Task: estimate the PBEsol result for the band of the bend of CH bonded to two C and Ru (mixed with the C-C stretch of CH bonded to two C and Ru; the 2nd highest in wavenumber of 3 such; 3 modes per cell) at the reacting site before the step O-Ru(EtCp)* + N2H4 → O-Ru(NHNH2)* + EtCpH (earlier: Ru(EtCp)(dmpd) binds at O-H and loses dmpd as Hdmpd; dmpd = 2,4-dimethylpentadienyl) on (101) surface of α-cristobalite SiO2 with 4.9 Q³ silanols/nm² (supercell cross-section 1.6 nm²) (remark: not checked against measurements; another conformer than in r2SCAN+rVV10; rough, from few k-points).
Answer: total in-plane IR intensity per cell (both components added) 130 km/mol

Q: What does rev-vdW-DF2 give for the band of the wag of NH2 bonded to Si (4 modes per cell) at the reacting site before the step N-H* + HfCl4 → N-HfCl3* + HCl on Si(100)-(2×1), with one NH2 and one H on each dimer, and every NH2 on the same side of the row (1.2 nm² cell) (remark: not checked against measurements)?
A: The IR band intensity per simulation cell (electric field along the surface normal) is 190 km/mol.

Q: What does r2SCAN+rVV10 give for the band of the Ga-N stretch of N bonded to two C and Ga (mixed with the skeletal bend at N bonded to two C and Ga; the higher in wavenumber of 2 such; one mode per cell) at the reacting site after the step SiMe3(NMe2) → SiMe3* + NMe2* on bare GaAs(110) (supercell cross-section 1.4 nm²) (remark: not checked against measurements; the product may have lower forms)?
A: The IR band intensity per simulation cell (electric field along the surface normal) is 2.8 km/mol.

Task: estimate the r2SCAN+rVV10 result for the band of the rock of CH3 bonded to Al (the lower in wavenumber of 2 such; one mode per cell) at the reacting site after the step AlMe2* → AlMe* + Me* (earlier: AlMe3 monomer dissociates at its bond to Me) on uncovered amorphous InGaZnO4 (supercell cross-section 1.2 nm²) (remark: not checked against measurements; one small patch, and a learned potential made the glass; the product may have lower forms).
Answer: IR band intensity per simulation cell (electric field along the surface normal) 5.4 km/mol

Task: estimate the rev-vdW-DF2 result for the band of the antisymmetric C-H stretch of CH3 bonded to N (the 3rd highest in wavenumber of 3 such; 6 modes per cell) at the reacting site after the step Si-H* + Hf(NMe2)4 → Si-Hf(NMe2)3* + HNMe2 on 4H-SiC(0001) with each surface Si atom singly terminated by hydrogen (supercell cross-section 1.0 nm²) (remark: not checked against measurements; the product may have lower forms).
Answer: IR band intensity per simulation cell (electric field along the surface normal) 120 km/mol

Q: What does PBEsol give for the band of the skeletal bend at CH bonded to two C and Ru (the lower in wavenumber of 2 such; one mode per cell) at the reacting site before the step C5H5* → C5H4* + H* (earlier: Cp is adsorbed alone) on uncovered (0001) face of ruthenium (supercell cross-section 1.0 nm²) (remark: not checked against measurements)?
A: The IR band intensity per simulation cell (electric field along the surface normal) is 0.0 km/mol.

Q: What does r2SCAN+rVV10 give for the band of the C-H stretch of CH3 bonded to Al and Mo (the higher in wavenumber of 2 such; one mode per cell) at the reacting site after the step AlMe3 → AlMe2* + Me* on uncovered (110) face of molybdenum (supercell cross-section 1.1 nm²) (remark: not checked against measurements; the product may have lower forms)?
A: The IR band intensity per simulation cell (electric field along the surface normal) is 3.6 km/mol.

Task: estimate the rev-vdW-DF2 result for the band of the Ge-Cl stretch of Cl bonded to Ge (one mode per cell) at the reacting site before the step MoO2Cl* → MoO2* + Cl* (earlier: MoO2Cl2 dissociates at its bond to Cl) on unpassivated Ge(100) reconstructed into asymmetric dimers with p(2×2) periodicity (supercell cross-section 1.3 nm²) (remark: not checked against measurements).
Answer: IR band intensity per simulation cell (electric field along the surface normal) 4.6 km/mol

Q: What does PBEsol give for the band of the bend of OH bonded to three La (mixed with the bend of OH bonded to Hf and La; the 2nd highest in wavenumber of 4 such; one mode per cell) at the reacting site after the step O-H* + O-HfCl3* → (O)2HfCl2* + HCl (earlier: HfCl4 binds at O-H and loses Cl as HCl) on hydroxylated hexagonal La2O3(0001), with 10.0 OH per nm² (1.2 nm² cell) (remark: not checked against measurements; one of several forms of this termination; the product may have lower forms; rough, from few k-points)?
A: The total in-plane IR intensity per cell (both components added) is 130 km/mol.

Task: estimate the rev-vdW-DF2 result for the band of the scissor of NH2 bonded to Si (mixed with the scissor of NH2 bonded to Hf; the lower in wavenumber of 2 such; one mode per cell) at the reacting site before the step N-HfCl(NH2)2* + NH3 → N-Hf(NH2)3* + HCl (earlier: HfCl4 binds at N-H and loses Cl as HCl, then NH3 replaces the grafted group's Cl with NH2, releasing HCl (twice)) on (0001) surface of β-Si3N4 bearing 6.0 NH2 and 6.0 NH per square nanometer (supercell cross-section 1.5 nm²) (remark: not checked against measurements).
Answer: IR band intensity per simulation cell (electric field along the surface normal) 13 km/mol

Task: estimate the rev-vdW-DF2 result for the band of the Si-Cl stretch of Cl bonded to Si (one mode per cell) at the reacting site before the step Cl* + H* → HCl(g) (at the two atoms of one dimer (Si-Cl and Si-H)) on otherwise clean Si0.75Ge0.25(001)-2×1 (supercell cross-section 2.4 nm²) (remark: not checked against measurements).
Answer: IR band intensity per simulation cell (electric field along the surface normal) 22 km/mol

Q: What does rev-vdW-DF2 give for the band of the skeletal bend at C bonded to Ni and O (mixed with the skeletal bend at Ni bonded to three C and three Rh; 2 modes per cell) at the reacting site after the step Ni(CO)4 → Ni(CO)3* + CO* on uncovered (111) face of rhodium (supercell cross-section 1.0 nm²) (remark: not checked against measurements; the product may have lower forms)?
A: The IR band intensity per simulation cell (electric field along the surface normal) is 0.6 km/mol.